Computed values

Calculations on a defect pair of a Hf-site vacancy and the Li interstitial in monoclinic hafnium dioxide in P2_1/c with r²SCAN (remark: the host may rearrange around v_Hf–Li_i(+1); the host may rearrange around v_Hf(0)) yield a binding energy (positive if they attract) (v_Hf(0) + Li_i(+1) → v_Hf–Li_i(+1)) of 2.08 eV.

Calculations on a defect pair of C incorporated on the O sublattice and Hf incorporated on the Zr sublattice in monoclinic zirconium oxide with PBE0 yield a binding energy (positive if they attract) (C_O(+3) + Hf_Zr(0) → C_O–Hf_Zr(+3)) of -0.05 eV, a binding energy (positive if they attract) (C_O(+1) + Hf_Zr(0) → C_O–Hf_Zr(+1)) of 0.01 eV and a binding energy (positive if they attract) (C_O(-2) + Hf_Zr(0) → C_O–Hf_Zr(-2)) of -0.04 eV.

With HSE06, we obtain for a defect pair of As incorporated on the Si sublattice and C incorporated on the O sublattice in quartz (silicon(IV) oxide) in P3_221 (remark: As_Si–C_O(-3) has rearranged away from the named sites; the host may rearrange around As_Si–C_O(-3); As_Si–C_O(-3) may not be converged; As_Si–C_O can rearrange into a lower defect) a binding energy (positive if they attract) (As_Si(-1) + C_O(-2) → As_Si–C_O(-3)) of -0.70 eV.

With r²SCAN, we obtain for a defect pair of Ga incorporated on the Al sublattice and N incorporated on the O sublattice in alpha-aluminium oxide in R-3c (remark: Ga_Al–N_O(+4) may not be converged; N_O(+4) may not be converged) a binding energy (positive if they attract) (Ga_Al(0) + N_O(+4) → Ga_Al–N_O(+4)) of 0.22 eV.